Crystal	Space group	Case	Theory	Remark	Result
gaseous TaCl	-	name: tantalum monochloride	G0W0@ωB97X-D3(BJ)//ωB97X-D3(BJ)	not checked against measurements; a ground state's spin is unsure	binding energy of the occupied level numbered 1 from the HOMO, degenerate sets counted once 7.1 eV; binding energy of the occupied level numbered 2 from the HOMO, degenerate sets counted once 7.8 eV; binding energy of the occupied level numbered 3 from the HOMO, degenerate sets counted once 8.2 eV; binding energy of the occupied level numbered 4 from the HOMO, degenerate sets counted once 12.4 eV; binding energy of the occupied level numbered 5 from the HOMO, degenerate sets counted once 13.5 eV; binding energy of the occupied level numbered 6 from the HOMO, degenerate sets counted once 24.8 eV
zinc-blende InP	F-43m	Rh on In's site, net spin 1 μB at charge +1 and 2 μB at charge 0	HSE06	the spin is unsure	mass-weighted atomic displacement between the relaxed +1 and 0 charge states 2.56 amu^½ Å; maximum displacement of any atom between the q = +1 and q = 0 geometries 0.13 Å